First-principles data

We ran DFT (r2SCAN) on the I1 stacking fault on (0001) in SiC in P63mc (repeated every 48 Å) (remark: not checked against measurements; a shift away from the gap comes only from the repetition) and found that its calculated band gap narrowing is -0.037 eV, its valence band edge relative to the perfect crystal's is 0.012 eV and its conduction band edge relative to the perfect crystal's is 0.049 eV.
When loss of one H atom from adsorbed CH3C(CH)OH to the surface, forming CH3C(CH)O* and H*, on Si-terminated NiSi2(111) is calculated with rev-vdW-DF2 (remark: this method missed its lab check), the activation barrier from the adsorbed reactant is 0.75 eV.
We ran r2SCAN + Boltzmann transport with a constant mean free path on PbCuLa in P63/mmc (crystal structure from r2SCAN) (remark: this method missed its lab check; the mean Hall coefficient's sign depends on the scattering that is assumed; the bands' parts of the mean Hall coefficient nearly cancel, so unequal scattering could change even its sign; so anisotropic that a polycrystal's value can lie far from the mean) and found that its ordinary weak-field Hall coefficient at 295 K (negative if electron-like) (field along a) is -7.42 ×10⁻¹⁰ m³/C, its ordinary weak-field Hall coefficient at 295 K (negative if electron-like) (field along c) is -0.863 ×10⁻¹⁰ m³/C and its ordinary weak-field Hall coefficient at 295 K (negative if electron-like) (averaged over directions) is -5.24 ×10⁻¹⁰ m³/C.
We ran B2GP-PLYP-D3(BJ)//ωB97X-D3(BJ) on gaseous RhF2Cl (name: chlorodifluororhodium) (remark: not checked against measurements; a ground state's spin is unsure) and found that its adiabatic electron affinity is 3.61 eV and its anion vertical detachment energy is 4.03 eV.
When an isolated pair of neutral Cu and Sb atoms (lowest electronic state found, relative to the separate atoms) is calculated with scalar-relativistic Hartree-Fock (remark: not checked against measurements), the interaction energy (0.7 Å apart) is 685.9 eV, the interaction energy (0.8 Å apart) is 422.7 eV, the interaction energy (0.9 Å apart) is 267.6 eV, the interaction energy (1 Å apart) is 166.4 eV, the interaction energy (1.1 Å apart) is 103.1 eV and the interaction energy (1.2 Å apart) is 64.97 eV.
We ran r2SCAN+rVV10 on Pca2₁ HfO2 with 12.5% Fe on cation sites, compensated by vacancies on 3.12% of O sites (unstressed, one Hf28Fe4O62 special quasi-random structure, single-domain, long axis labelled 1, positive 3 along the polarization relative to the fluorite parent phase) (remark: not checked against measurements) and found that its elastic constant C44 is 78 GPa, its elastic constant C55 is 65 GPa and its elastic constant C66 is 94 GPa.
We ran rev-vdW-DF2 on subsurface interstitial C under the Pd(100) surface (1.6 C atoms/nm², most stable site 2.15 to 4.3 Å deep) and found that its vibrational frequency of C in the fixed host (lowest of three modes) is 496 cm⁻¹, its vibrational frequency of C in the fixed host (middle of three modes) is 506 cm⁻¹ and its vibrational frequency of C in the fixed host (highest of three modes) is 509 cm⁻¹.
We ran RPBE//rev-vdW-DF2 on the surface reaction Al(C2H5)3* + TiF4* → Al(C2H5)3F* + TiF3* on the Al-terminated γ-TiAl(110) surface (remark: only an estimate, as no saddle converged) and found that its activation barrier from the separately adsorbed reactants is 0.71 eV.
We ran dielectric-dependent range-separated hybrid r2SCAN on W on Mo's site beside a vacancy of Te in free-standing monolayer 2H-MoTe2 and found that its most stable charge with Fermi level in mid gap is 0.00 e, its highest stable charge is 0.00 e and its lowest stable charge is -1 e.
When the gas-phase oxidative addition Ru(CO)3 + CH3CH2I → Ru(C2H5)I(CO)3 is calculated with PBE0-D3(BJ)//ωB97X-D3(BJ) (remark: the same calculation in ωB97M-V missed its lab check on transition metals' reaction enthalpies), the reaction enthalpy at 298 K is -214.5 kJ/mol.
We ran transition-state theory on rev-vdW-DF2//r2SCAN+rVV10 on the reaction GeH4(g) → GeH3* + H* (dissociative adsorption) at the two atoms of one dimer (bare Ge and bare Ge) on bare Si(001)-2×1 surface (2.36 nm² surface cell) (remark: r2SCAN+rVV10 missed its lab check on barriers) and found that its log10 of the rate constant of crossing the barrier in s⁻¹ (from the adsorbed state, 800 °C) is 9.5 and its log10 of the rate constant of crossing the barrier in s⁻¹ (from the adsorbed state, 1000 °C) is 9.9.
We ran r2SCAN+rVV10 on a shorted capacitor of polar (Pca21) Hf0.5Zr0.5O2 (111) between Ru(0001) electrodes (6 cation planes thick, ordered alloy, hcp Ru strained to fit the film, abrupt single-domain model, polarization counted from cubic fluorite, polarized from bottom to top, with one O vacancy just under cation plane 3 from the bottom (by its place in the cubic fluorite), on a site that is threefold in the bulk, one per 45 Å², neutral cell) (remark: not checked against measurements) and found that its number of electrons that the defect gives the bottom electrode's own atoms (Bader) is 0.40 and its number of electrons that the defect gives the top electrode's own atoms (Bader) is 0.21.
When an O atom (bonded to 1 In and 2 Zn; 3.56 Å from the defect) at interstitial H (charge -1; as a hydroxyl; nearest metals Ga at 2.5 Å, Ga at 2.7 Å, In at 2.7 Å, Ga at 3.3 Å and Zn at 3.3 Å) in amorphous InGaZnO4 of low density (5.24 g/cm³) is calculated with DFT (r2SCAN) (remark: such values missed their lab check; a learned potential made the glass; metals trap two of the electrons, and in HSE06 such forms are almost never as stable as charge +1; includes a lasting rearrangement of the glass), the quadrupole coupling C_Q of ¹⁷O is 3.86 MHz and the field-gradient asymmetry η is 0.84.
We ran rev-vdW-DF2 on r2SCAN+rVV10 geometries on the reaction Si-O + HF → Si-F + H-O of one molecule with one Si-O bond in amorphous phase of Si4O5N2 (mean of representative bonds, n = 3) (remark: barely checked against measurements; a learned potential made the glass; probably about 0.2 eV too low, to judge by coupled cluster on molecules; at some sites the attacked bond doesn't fully break; at some sites a higher saddle may lie on the way) and found that its transition-state energy (relative to the free gas and the empty glass) is 1.03 eV and its activation barrier (from the molecule's lowest state beside the bond) is 1.39 eV.
When an O atom (neighbours Ga at 1.85 Å (which has 4 O), Zn at 1.90 Å (4 O), Ga at 1.90 Å (4 O)) in amorphous mixed oxide of indium, gallium and zinc in the atomic proportions 1:3:6 (pristine, quenched model 4) is calculated with LAK ΔSCF on r2SCAN geometries (remark: not checked against measurements; a learned potential made the glass), the core-level O 1s binding-energy shift (relative to its element's mean in the defect-free film) is 0.53 eV.
We ran scalar-relativistic LDA on an isolated system of one neutral silicon atom and one neutral chromium atom (ΔE = E_pair − ΣE_atom, lowest electronic state identified) (remark: not checked against measurements) and found that its interaction energy (0.15 Å apart) is 11443.8 eV, its interaction energy (0.2 Å apart) is 6539.8 eV, its interaction energy (0.25 Å apart) is 4159.8 eV, its interaction energy (0.3 Å apart) is 2795.4 eV, its interaction energy (0.35 Å apart) is 1892.0 eV and its interaction energy (0.4 Å apart) is 1319.6 eV.
When vacancy-assisted Ti migration in ditungsten nitride in I41/amd (substituting for W, as a complex with a vacant W site) is calculated with RPBE on r2SCAN geometries (remark: not checked against measurements; may be off by 1 eV or more, as the host rearranges round the W vacancy; the host's order may not be its lowest), the solute-vacancy binding energy (positive if they attract) is 1.40 eV.
We ran RPBE on rescaled r2SCAN geometries on a Cl interstitial defect (Cl_{i}) in tungsten in Im-3m (most favorable position, Cl 4-fold coordinated by W, with respect to Cl in gaseous Cl2) (remark: not checked against measurements) and found that its solution energy (without zero-point energy) is 8.31 eV and its solution energy (with zero-point energy from r2SCAN) is 8.38 eV.
We ran PBEsol + Boltzmann transport with a constant relaxation time on PdBe5 in F-43m (r2SCAN structure) (remark: the same calculation in r2SCAN missed its lab check on Hall coefficients for a constant mean free path) and found that its ordinary weak-field Hall coefficient at 295 K (negative if electron-like) is 22.4 ×10⁻¹⁰ m³/C.
We ran scalar-relativistic r2SCAN on an isolated pair of neutral Ge and Y atoms (lowest electronic state found, the interaction energy over the bare nuclei's repulsion) (remark: not checked against measurements) and found that its screening function (1.3 Å apart) is 0.00309, its screening function (1.4 Å apart) is 0.00217, its screening function (1.5 Å apart) is 0.00149, its screening function (1.6 Å apart) is 0.00100, its screening function (1.8 Å apart) is 0.000364 and its screening function (2 Å apart) is 3.95e-07.
When a surface Cu atom (bonded to 9 Cu, and to Cl of the adsorbate; level with the adsorbate-free surface's top heavy atom; one of 4 alike) beside intact adsorbed MoCl5 on adsorbate-free Cu (111) facet (surface coverage 1.14 nm⁻²) is calculated with r2SCAN+rVV10, the shortest bond length Cu-Cu is 2.49 Å, the longest bond length Cu-Cu is 2.56 Å and the bond length Cu-Cl (to the adsorbate) is 2.42 Å.
We ran ωB97M-V//PBE0-D3(BJ) on the gas-phase reaction AsCl2(OtBu) → AsCl2 + OtBu (remark: not checked against measurements) and found that its bond dissociation enthalpy at 298 K is 300.2 kJ/mol, its Gibbs energy of reaction at 298 K and 1 bar is 245 kJ/mol, its Gibbs energy of reaction at 500 K and 1 bar is 206 kJ/mol and its Gibbs energy of reaction at 700 K and 1 bar is 167 kJ/mol.
We ran RPBE + transition-state theory with r2SCAN vibrations on Ta on Al's site paired with one Al vacancy in Al3Ta in I4/mmm (D022 structure) (remark: the same calculation in r2SCAN missed its lab check on diffusion in compounds) and found that its log10 of the defect's own diffusion coefficient in cm²/s at 300 °C (along c) is -16.7.
When carbon in Fd-3m ([100] tensile deformation with full transverse and shear relaxation) is calculated with DFT (r2SCAN) (remark: not checked against measurements), the engineering tensile strain at the peak stress is 37.5 %.
When the Ge–Si oxidation reaction between HO2⁻ and the GeHF2–SiH3 molecular cluster model of SiGe in aqueous solution (3 extra explicit H2O, [etchant] = 1 M, multistep oxidation pathway) is calculated with PBE0-D3(BJ)/SMD//B3LYP-D4 (remark: this method missed its lab check), the Gibbs energy of the reactant complex relative to the separated reactants (25 °C) is 19.0 kJ/mol, the Gibbs energy of the first intermediate relative to the separated reactants (adduct, 25 °C) is -24.3 kJ/mol, the Gibbs energy of the second transition state relative to the separated reactants (Si-O forms, Ge-Si breaks and Ge-O breaks, 25 °C) is 19.2 kJ/mol, the Gibbs energy of the second intermediate relative to the separated reactants (with the bond broken and nothing in its place, 25 °C) is -39.5 kJ/mol, the Gibbs energy of the third transition state relative to the separated reactants (Ge-O forms and O-O breaks, 25 °C) is 0.1 kJ/mol and the Gibbs energy of the product complex relative to the separated reactants (25 °C) is -483.6 kJ/mol.
When charge-compensated Ga-doped tetragonal ZrO2 (P42/nmc) with Ga on 12.5% of cation sites and vacancies on 3.12% of O sites (on a (001) polar-phase template at -2% epitaxial strain, in its own energetically favored orientation, one Zr28Ga4O62 quasirandom configuration) is calculated with r2SCAN+rVV10 (remark: not checked against measurements; the tetragonal cell is distorted, and is tetragonal only on average), the mean optical permittivity is 4.96.
When the reaction [C5H7O2]* + HfCp2Cl2 → Cl* + [C5H7O2]Hf(C5H5)2Cl* (HfCp2Cl2 = dichlorobis(cyclopentadienyl)hafnium) at a full inhibitor layer of acetylacetone (enol) (bound by Hacac + OH* → C5H7O2* + H2O; 3.3 per nm²) on a-HfO2 slab with 6.7 surface OH per nm² (1.19 nm² supercell) is calculated with r2SCAN+rVV10 (remark: not checked against measurements; one patch of a glass that a learned potential made), the reaction energy (from the separated reactants to the adsorbed products) is 0.04 eV.
When the 12 non-hydroxyl O atoms (those within 4 Å of the defect) at interstitial H (charge +1; as a hydroxyl; nearest metals Zn at 2.5 Å, In at 2.7 Å, In at 2.7 Å, In at 2.7 Å and Zn at 2.9 Å) in amorphous mixed oxide of indium, gallium and zinc in the atomic proportions 2:1:3 is calculated with DFT (r2SCAN) (remark: not checked against measurements; a learned potential made the glass; includes a lasting rearrangement of the glass; without the cell's charged background, about 0.2 eV higher per unit of positive charge), the mean initial-state O 1s binding-energy shift (relative to the same atoms without the defect) is 0.03 eV.
When an isolated system of one neutral chlorine atom and one neutral yttrium atom (ΔE = E_pair − ΣE_atom, lowest electronic state identified) is calculated with scalar-relativistic Hartree-Fock (remark: not checked against measurements), the interaction energy (1.8 Å apart) is 2.067 eV, the interaction energy (2 Å apart) is -1.986 eV and the interaction energy (2.2 Å apart) is -3.691 eV.
When (cyclopentadienyl)tris(dimethylamido)hafnium adsorbed on amorphous Si3N4 surface with 4.3 F atoms and 4.3 NH groups per nm² (1.16 nm² supercell) is calculated with transition-state theory on HSE06-D3(BJ)//r2SCAN+rVV10 (remark: not checked against measurements; one patch of a glass that a learned potential made; the adsorbed molecule has a nearly broken bond; the slab has a lower form), the log10 of the rate constant of molecular desorption in s⁻¹ (150 °C) is 9.7 and the log10 of the rate constant of molecular desorption in s⁻¹ (250 °C) is 12.2.
When a shorted capacitor of tetragonal (P4mm) BaTiO3 (001) between SrO-ended SrRuO3(001) electrodes (17 cation planes thick, ending in TiO2, cubic perovskite SrRuO3 strained to fit the film, abrupt single-domain model, with Zr in place of all the outermost cations at its top interface, polarized toward the top interface) is calculated with HSE06 band edges on the r2SCAN+rVV10 line-up (remark: this method missed its lab check), the electron barrier (interface that the polarization points away from) is 1.61 eV, the electron barrier (interface that the polarization points toward) is 1.07 eV, the hole barrier (interface that the polarization points away from) is 1.72 eV and the hole barrier (interface that the polarization points toward) is 2.25 eV.
We ran DFT (r2SCAN) on interstitial O in amorphous In-Ga-Zn-O with an In:Ga:Zn atomic ratio of 2:1:1 (charge 0, as a peroxide ion, with O bonded to Ga at 1.87 Å, In at 2.22 Å, and O bonded to Zn at 2.12 Å, In at 2.13 Å, In at 2.50 Å) (remark: a learned potential made the glass) and found that its O-O bond length is 1.518 Å, its highest harmonic wavenumber of the defect's atoms, with the host held is 805 cm-1 and its mean Bader charge of that O is -0.72 e.